At the HSE06 hybrid DFT level, BN (F-43m) (-1% uniaxial strain along [111]) shows a calculated energy gap of 5.90 eV. In experiments on unstrained BN (cubic, F-43m), the band gap is 6.4 eV.

At the TPSSh level, K2NaInI4 (P2/m, no. 10) shows a calculated energy gap of 3.47 eV.

According to evGW0@PBEsol, B2AsSb (P-4m2, no. 115) (sheared by +1.5% between the [100] and [001] axes) has a calculated energy gap of 1.30 eV.

According to r2SCAN meta-GGA, MgHgS2 (Cm) has a calculated energy gap of 1.93 eV.